Computed values

1. zinc scandium oxide ZnSc2O4 in Fd-3m, #227: DFT-PBE ε(0) 17.8
2. sodium chromium oxide Na7Cr5O12 in C2/m, #12: PBE+U atomic volume 10.9 Å^3/atom
3. lead zirconium tin oxide Pb2ZrSnO6 in R3m, #160, under biaxial strain of -1.6% in the (0001) plane: DFT-PBE harmonic mean of the directional hole effective masses 0.813 m0
4. ordered AlTe0.25Se0.5S0.25 in P3m1, #156, +2.25% shear, axes [1-100] and [0001]: PET-OMAD-S+D3(BJ) (machine-learned potential) (remark: without LO-TO splitting) maximum zone-center phonon frequency (no LO-TO splitting) 459 1/cm
5. lithium titanium selenide LiTi3Se6 in P-3m1, #164, lattice parameters set to LiTi3S6 values: PBE+D3(BJ) theoretical energy gap 0.00 eV
6. silver carbide AgC12 in P6/mmm, #191: DFT (LDA) atomic volume 10.8 Å^3/atom
7. MoReSe4 in Cm, -2.4% uniaxial strain along [100]: rev-vdW-DF2 d_max from Re to its first coordination shell 2.546 Å, mean transverse strain ε_trans 0.361 %
8. gold zinc hafnium sulfide Au2ZnHfS4 in I-42m, #121: hybrid DFT (HSE06) theoretical min. direct gap 2.143 eV
9. LiYPCl in R3m, #160, under biaxial strain of +0.75% in the (0001) plane: HSE06@PBE theoretical energy gap 2.75 eV
10. Ti2W2C3N in Fmm2, #42: DFT (r2SCAN) net magnetization 0.19 Bohr magnetons per atom
11. SnS2 in I-42d, +2.4% biaxial strain in the (001) plane: HSE06@PBE theoretical energy gap 2.88 eV [measured: unstrained SnS2 (P-3m1): band gap = 2.17 eV]
12. iridium nickel germanide IrNiGe in Pmn2_1, #31: PET-OMat-S (machine-learned potential) VRH shear modulus G 50.25 GPa, modulus of elasticity (Hill average) 138.9 GPa, Hill-averaged Poisson ratio 0.383, polycrystalline longitudinal sound velocity 4.466 km s⁻¹, isotropic aggregate V_S 1.948 km s⁻¹, elastic Debye temperature θ_D 274.9 K